Calculations on Ce3CrN6 [No. 36] with DFT-HSE06 yield a theoretical band gap of 2.36 eV.

With DFT-HSE06, we obtain for Sr2BN2Cl [No. 62] a theoretical band gap of 3.89 eV.

Calculations on Ti3VTe6 [No. 148] with DFT-HSE06 yield a theoretical band gap of 0.00 eV.

Calculations on Bi2CuO3(SO4) [No. 15] with DFT-HSE06 yield a theoretical band gap of 3.92 eV.

With DFT-r2SCAN, we obtain for LaAsO3 [No. 160] a theoretical band gap of 4.40 eV.

Calculations on CaCu3O4 [No. 65] with DFT-HSE06 yield a theoretical band gap of 2.89 eV.

With DFT-HSE06, we obtain for Sc4SnGe2 [I-42d] a theoretical band gap of 0.00 eV.

Calculations on K2Ca(TeO3)2 [No. 166] with DFT-HSE06 yield a theoretical band gap of 4.89 eV.